Calculated properties

PET-OMat-S (machine-learned potential) gives Hg$_4$SeS$_3$ [P-43m] a ΔE$_{mix}$ vs. F-43m HgSe and F-43m HgS of 3.731 meV/atom.
hybrid DFT (HSE06) gives Hg$_4$Se$_3$S [P-43m] (remark: doubtful: it includes the strain energy of another functional's geometry) a ΔE$_{mix}$ vs. F-43m HgSe and F-43m HgS of 5.648 meV/atom.